Simulation summary

HISS predicts that the H_i-P_C complex in 4H-SiC (P63mc) (C_h site, net magnetic moment 0 μB at q = +2 and 1 μB at q = +1, not the lowest-energy form but a metastable one at q = +2) (remark: one charge is never the lowest (negative U); the pair isn't bound at some charges; the carrier changes its orbital on the way; one vibration describes it poorly; such barriers missed their lab check, and real ones can be far lower) has a classical barrier for hole capture at charge state +1 (configuration-coordinate diagram) of 0.00 eV. DD-r2SCAN gives Ag on Zn's site next to a vacancy of Zn in wurtzite ZnO (P63mc) (net spin 1 μB at charge 0 and 0 μB at charge -1) (remark: a lower electronic state was found; such barriers missed their lab check, and real ones can be far lower) a ΔEb for electron capture, q = 0 (classical, from potential energy curves along the configuration coordinate) of 0.37 eV, a Marcus barrier for conduction-band electron capture by the 0 charge state of 0.41 eV and a non-radiative hole-capture barrier by Marcus theory, starting from charge state -1 of 0.03 eV.